{"formula": "GaSb₃N₄", "sg": "P4̄3m", "xc": "PBE", "V/N [Å^3/atom]": 17.1}
{"formula": "Sb₅Al₂P₂As₅", "sg": "R3m", "xc": "MACE-MPA-0 (machine-learned potential)", "V/N [Å^3/atom]": 31.3}
{"formula": "2H-WSe2", "sg": "P63/mmc", "case": "+2% biaxial strain in the (0001) plane", "xc": "PET-OMat-S+D3(BJ) (machine-learned potential)", "elastic strain energy [meV atom⁻¹]": 10.73, "direction-averaged in-plane stress σip (positive for tension) [GPa]": 4.183}
{"formula": "SnO", "case": "2D sheet, -1% biaxial strain in its plane", "xc": "PET-OMAD-S (machine-learned potential)", "remark": "doubtful: it relaxed to a cell whose proportions differ from the given one's by over 8%", "frequency of the lowest Γ-point optical mode (negative values denote imaginary frequencies) [cm^-1]": 94.35}
{"formula": "WMo₃N₂", "sg": "Imm2", "xc": "LDA", "density of states N(E) averaged over approximately EF ± 0.2 eV [states/eV per atom]": 0.556}
{"formula": "Pb₂ZrHfO₆", "sg": "R3m", "xc": "RPBE", "V/N [Å^3/atom]": 15.2}
{"formula": "Sr₂GaVO₆", "sg": "Fm3̄m", "xc": "rSCAN", "remark": "doubtful", "hole effective mass (harmonic mean over directions) [m₀]": 1.162}
{"formula": "hexagonal NiSe", "case": "+1% biaxial strain in the (11-20) plane", "xc": "PET-MAD-S 1.6 (machine-learned potential)", "elastic strain energy [meV atom⁻¹]": 1.121, "direction-averaged in-plane stress σip (positive for tension) [GPa]": 1.122}